First-principles data

* bare monoclinic ZrO2(-111), surface Zr atom (bonded to 6 O, and to O of the adsorbate; 1.3 Å below the adsorbate-free surface's top heavy atom) beside intact adsorbed iPrOH, coverage 0.75 per nm²: HSE06 ΔSCF on r2SCAN+rVV10 geometries (remark: its lab check passed, but had no case like this; less sure for a transition metal in a compound) Zr 3d5/2 binding energy shift relative to the substrate peak 0.06 eV